crystal, symmetry, theory, arithmetic mean of the Voigt and Reuss shear moduli [GPa], aggregate Young's modulus Y (VRH) [GPa], C11 [GPa], C12 [GPa], C13 [GPa], C33 [GPa]
CdGa₅P₄ (cadmium gallium phosphide), #160, SevenNet-0 (machine-learned potential), 21.23, 56.55, 86.01, 40.95, 38.13, 98.11